We ran optB88-vdW on rev-vdW-DF2 geometries on an ordered monolayer of the carboxylic acid C7H6O2 (R-COOH → RCOO* + ½ H2, R = phenyl) on bare Cu(100) (5.26 molecules per nm², 2 per cell) (remark: not checked against measurements; noisy by about 0.05 eV) and found that its WF of the uncoated surface is 4.83 eV.